Calculated properties

We ran DFT-r2SCAN on Y₂Al₂Sn (P4/mbm, no. 127) and found that its Y 4d orbital occupancy per atom is 2.1, its barycentre of the filled part of the Y 4d band referenced to the Fermi energy is -1.89 eV, its Al 3p orbital occupancy per atom is 2.3, its barycentre of the filled part of the Al 3p band referenced to the Fermi energy is -2.63 eV, its Sn 5s orbital occupancy per atom is 1.3 and its barycentre of the filled part of the Sn 5s band referenced to the Fermi energy is -7.97 eV. We ran DFT-r2SCAN on GdCo₁₂B₆ (R-3m, no. 166) and found that its B 2p orbital occupancy per atom is 2.7 and its barycentre of the filled part of the B 2p band referenced to the Fermi energy is -4.41 eV. When C₃H₅N₅ (P2₁/c, no. 14) is calculated with r2SCAN+rVV10, the C 2p orbital occupancy per atom is 2.1, the barycentre of the filled part of the C 2p band referenced to the valence band edge Ev is -6.01 eV, the H 1s orbital occupancy per atom is 0.6, the barycentre of the filled part of the H 1s band referenced to the valence band edge Ev is -7.17 eV, the N 2p orbital occupancy per atom is 4.0 and the barycentre of the filled part of the N 2p band referenced to the valence band edge Ev is -4.19 eV. When Sr₂Ru₂GeN (Immm, no. 71) is calculated with DFT-r2SCAN, the N 2p orbital occupancy per atom is 4.1 and the barycentre of the filled part of the N 2p band referenced to the Fermi energy is -4.82 eV. When CoCrWO6 (P42nm) is calculated with r2SCAN+U, the Co 3d orbital occupancy per atom is 7.1, the barycentre of the filled part of the Co 3d band referenced to the valence band edge Ev is -3.19 eV, the Cr 3d orbital occupancy per atom is 4.0, the barycentre of the filled part of the Cr 3d band referenced to the valence band edge Ev is -2.43 eV, the W 5d orbital occupancy per atom is 2.9 and the barycentre of the filled part of the W 5d band referenced to the valence band edge Ev is -5.41 eV. We ran DFT-r2SCAN on KLiBiF₆ (P-31c, no. 163) and found that its K 3p orbital occupancy per atom is 6.0, its barycentre of the filled part of the K 3p band referenced to the valence band edge Ev is -11.02 eV, its Bi 6s orbital occupancy per atom is 1.5, its barycentre of the filled part of the Bi 6s band referenced to the valence band edge Ev is -8.19 eV, its Bi 6p orbital occupancy per atom is 0.9 and its barycentre of the filled part of the Bi 6p band referenced to the valence band edge Ev is -4.92 eV. When V₃OF₅ (C2/m, no. 12) is calculated with r2SCAN+U, the V 3d orbital occupancy per atom is 3.3, the barycentre of the filled part of the V 3d band referenced to the valence band edge Ev is -1.57 eV, the O 2p orbital occupancy per atom is 5.0, the barycentre of the filled part of the O 2p band referenced to the valence band edge Ev is -4.08 eV, the F 2p orbital occupancy per atom is 5.7 and the barycentre of the filled part of the F 2p band referenced to the valence band edge Ev is -7.05 eV. We ran DFT-r2SCAN on Ni₁₂InSb₃ (P4/mmm, no. 123) and found that its Sb 5s orbital occupancy per atom is 1.6, its barycentre of the filled part of the Sb 5s band referenced to the Fermi energy is -11.09 eV, its Sb 5p orbital occupancy per atom is 3.5 and its barycentre of the filled part of the Sb 5p band referenced to the Fermi energy is -5.53 eV. We ran r2SCAN+U on Bi₅Cu₂O₁₂ (C2/m, no. 12) and found that its Bi 6s orbital occupancy per atom is 1.6, its barycentre of the filled part of the Bi 6s band referenced to the Fermi energy is -8.72 eV, its Bi 6p orbital occupancy per atom is 1.2, its barycentre of the filled part of the Bi 6p band referenced to the Fermi energy is -4.29 eV, its Cu 3d orbital occupancy per atom is 8.9 and its barycentre of the filled part of the Cu 3d band referenced to the Fermi energy is -5.09 eV. When HoCr4Al8 (I4/mmm) is calculated with DFT-r2SCAN, the Ho 5d orbital occupancy per atom is 2.3, the barycentre of the filled part of the Ho 5d band referenced to the Fermi energy is -2.48 eV, the Cr 3d orbital occupancy per atom is 5.1, the barycentre of the filled part of the Cr 3d band referenced to the Fermi energy is -2.46 eV, the Al 3p orbital occupancy per atom is 2.2 and the barycentre of the filled part of the Al 3p band referenced to the Fermi energy is -3.67 eV. We ran DFT-r2SCAN on Ni3Ir2Ga3 (Cmmm) and found that its Ni 3d orbital occupancy per atom is 8.8, its barycentre of the filled part of the Ni 3d band referenced to the Fermi energy is -1.77 eV, its Ir 5d orbital occupancy per atom is 8.1, its barycentre of the filled part of the Ir 5d band referenced to the Fermi energy is -3.14 eV, its Ga 4s orbital occupancy per atom is 1.1 and its barycentre of the filled part of the Ga 4s band referenced to the Fermi energy is -7.76 eV. We ran DFT-r2SCAN on ordered TiIn₀.₇₅Ga₀.₂₅ (P4/mmm, no. 123) and found that its Ga 4s orbital occupancy per atom is 1.1, its barycentre of the filled part of the Ga 4s band referenced to the Fermi energy is -6.87 eV, its Ga 4p orbital occupancy per atom is 2.4 and its barycentre of the filled part of the Ga 4p band referenced to the Fermi energy is -3.06 eV. When Pd₁₅Zn₄Sb (P4/mmm, no. 123) is calculated with DFT-r2SCAN, the Sb 5p orbital occupancy per atom is 3.0 and the barycentre of the filled part of the Sb 5p band referenced to the Fermi energy is -4.87 eV. We ran r2SCAN+U on Cu2FeGaO4 (P-3m1) and found that its Ga 4p orbital occupancy per atom is 0.8, its barycentre of the filled part of the Ga 4p band referenced to the valence band edge Ev is -5.58 eV, its O 2p orbital occupancy per atom is 5.1 and its barycentre of the filled part of the O 2p band referenced to the valence band edge Ev is -4.74 eV. We ran r2SCAN+rVV10 on CsScAmSe5 (Cmcm) and found that its Se 4p orbital occupancy per atom is 4.5 and its barycentre of the filled part of the Se 4p band referenced to the Fermi energy is -2.22 eV. We ran DFT-r2SCAN on Sc₃PtAl₃Ge₂ (P-62m, no. 189) and found that its Ge 4s orbital occupancy per atom is 1.3, its barycentre of the filled part of the Ge 4s band referenced to the Fermi energy is -9.65 eV, its Ge 4p orbital occupancy per atom is 3.2 and its barycentre of the filled part of the Ge 4p band referenced to the Fermi energy is -3.60 eV. We ran DFT-r2SCAN on SrMg2Ga (Cmcm) and found that its Ga 4s orbital occupancy per atom is 1.7, its barycentre of the filled part of the Ga 4s band referenced to the Fermi energy is -6.03 eV, its Ga 4p orbital occupancy per atom is 3.8 and its barycentre of the filled part of the Ga 4p band referenced to the Fermi energy is -1.66 eV. We ran r2SCAN+rVV10 on C₂₂H₃₂N₁₂O₁₀Zn (P-1, no. 2) and found that its N 2p orbital occupancy per atom is 3.3, its barycentre of the filled part of the N 2p band referenced to the valence band edge Ev is -4.41 eV, its H 1s orbital occupancy per atom is 0.6 and its barycentre of the filled part of the H 1s band referenced to the valence band edge Ev is -5.95 eV. We ran DFT-r2SCAN on LaYSc3 (C2/m) and found that its Sc 3d orbital occupancy per atom is 1.7 and its barycentre of the filled part of the Sc 3d band referenced to the Fermi energy is -0.86 eV. When Ta₅Cu (Cmmm, no. 65) is calculated with DFT-r2SCAN, the Ta 5d orbital occupancy per atom is 4.1, the barycentre of the filled part of the Ta 5d band referenced to the Fermi energy is -1.94 eV, the Cu 3d orbital occupancy per atom is 9.6 and the barycentre of the filled part of the Cu 3d band referenced to the Fermi energy is -3.43 eV. We ran DFT-r2SCAN on Ta5W2 (R-3m) and found that its Ta 5d orbital occupancy per atom is 4.0, its barycentre of the filled part of the Ta 5d band referenced to the Fermi energy is -1.95 eV, its W 5d orbital occupancy per atom is 5.0 and its barycentre of the filled part of the W 5d band referenced to the Fermi energy is -1.97 eV. When TiNb₂Ge₆ (C222, no. 21) is calculated with DFT-r2SCAN, the Ge 4p orbital occupancy per atom is 2.7 and the barycentre of the filled part of the Ge 4p band referenced to the Fermi energy is -3.90 eV. When Rb₂GeCl₄F₂ (C2/m, no. 12) is calculated with r2SCAN+rVV10, the Rb 4p orbital occupancy per atom is 6.0, the barycentre of the filled part of the Rb 4p band referenced to the valence band edge Ev is -8.42 eV, the Ge 4s orbital occupancy per atom is 0.9, the barycentre of the filled part of the Ge 4s band referenced to the valence band edge Ev is -8.48 eV, the Ge 4p orbital occupancy per atom is 1.0 and the barycentre of the filled part of the Ge 4p band referenced to the valence band edge Ev is -4.17 eV. We ran r2SCAN+rVV10 on Nb₂Te₉ (P-1, no. 2) and found that its Nb 4d orbital occupancy per atom is 4.4, its barycentre of the filled part of the Nb 4d band referenced to the valence band edge Ev is -2.20 eV, its Te 5s orbital occupancy per atom is 1.9, its barycentre of the filled part of the Te 5s band referenced to the valence band edge Ev is -11.23 eV, its Te 5p orbital occupancy per atom is 4.1 and its barycentre of the filled part of the Te 5p band referenced to the valence band edge Ev is -2.92 eV. When C₁₁H₁₃BrO₃ (C2, no. 5) is calculated with r2SCAN+rVV10, the Br 4p orbital occupancy per atom is 5.0 and the barycentre of the filled part of the Br 4p band referenced to the valence band edge Ev is -2.05 eV. When La₂ScHfAs₄ (P2/m, no. 10) is calculated with DFT-r2SCAN, the As 4s orbital occupancy per atom is 1.5, the barycentre of the filled part of the As 4s band referenced to the Fermi energy is -10.86 eV, the As 4p orbital occupancy per atom is 3.8 and the barycentre of the filled part of the As 4p band referenced to the Fermi energy is -2.89 eV. We ran DFT-r2SCAN on YAcUO₆ (P-31c, no. 163) and found that its U 6d orbital occupancy per atom is 1.7, its barycentre of the filled part of the U 6d band referenced to the valence band edge Ev is -2.92 eV, its U 5f orbital occupancy per atom is 2.4, its barycentre of the filled part of the U 5f band referenced to the valence band edge Ev is -1.61 eV, its O 2p orbital occupancy per atom is 4.7 and its barycentre of the filled part of the O 2p band referenced to the valence band edge Ev is -1.76 eV. We ran DFT-r2SCAN on La2YAu (Imm2) and found that its Au 5d orbital occupancy per atom is 9.5 and its barycentre of the filled part of the Au 5d band referenced to the Fermi energy is -4.86 eV. When Mn₂ZrF₈ (C2/m, no. 12) is calculated with r2SCAN+U, the Mn 3d orbital occupancy per atom is 5.1, the barycentre of the filled part of the Mn 3d band referenced to the valence band edge Ev is -1.59 eV, the Zr 4d orbital occupancy per atom is 1.5, the barycentre of the filled part of the Zr 4d band referenced to the valence band edge Ev is -5.44 eV, the F 2p orbital occupancy per atom is 5.6 and the barycentre of the filled part of the F 2p band referenced to the valence band edge Ev is -4.18 eV. When ordered InTe₀.₅Se₀.₅ (I4₁/amd, no. 141) is calculated with r2SCAN+rVV10, the In 5s orbital occupancy per atom is 1.4, the barycentre of the filled part of the In 5s band referenced to the Fermi energy is -4.75 eV, the In 5p orbital occupancy per atom is 1.5, the Te 5s orbital occupancy per atom is 1.7, the barycentre of the filled part of the Te 5s band referenced to the Fermi energy is -11.87 eV and the Te 5p orbital occupancy per atom is 4.2. When LaCeH₂Se₂ (P-6m2, no. 187) is calculated with DFT-r2SCAN, the La 5d orbital occupancy per atom is 1.9, the La 4f orbital occupancy per atom is 0.2, the barycentre of the filled part of the La 4f band referenced to the valence band edge Ev is -2.51 eV, the Ce 5d orbital occupancy per atom is 1.9, the Ce 4f orbital occupancy per atom is 1.2 and the barycentre of the filled part of the Ce 4f band referenced to the valence band edge Ev is -0.30 eV. We ran r2SCAN+rVV10 on Cs₃RhO₃ (Cmcm, no. 63) and found that its Cs 5p orbital occupancy per atom is 5.9, its barycentre of the filled part of the Cs 5p band referenced to the valence band edge Ev is -9.30 eV, its Rh 4d orbital occupancy per atom is 7.4, its barycentre of the filled part of the Rh 4d band referenced to the valence band edge Ev is -3.05 eV, its O 2p orbital occupancy per atom is 5.0 and its barycentre of the filled part of the O 2p band referenced to the valence band edge Ev is -3.71 eV.